Calculated properties

When methylsilane adsorbed on methylated amorphous SiO2 (a model of SiOCH), with 2.8 Si-CH3 and 1.4 OH per nm² (1.45 nm² cell, gas at 10 Pa) is calculated with transition-state theory on rev-vdW-DF2//r²SCAN+rVV10 (remark: not checked against measurements; one patch of a glass that a learned potential made; the slab may have a lower form), the log10 of the equilibrium fractional coverage of the molecular (non-dissociated) precursor state at 250 °C, ignoring its reactions is -7.5.